Computed values

Se_Te (next to 2 Mg and 2 Zn) in monoclinic Zn3MgSTe3 in Pm, No. 6 (on 1 of 12 sublattice sites) was studied in DFT-PBEsol, where its theoretical largest spacing between adjacent energy levels near the Fermi level equals 0.600 eV and its theoretical energy separation between the highest filled and lowest empty states equals 0.600 eV.
RbNaCuP in P21/m was studied in evGW0@r2SCAN, where its theoretical bandgap equals 1.33 eV.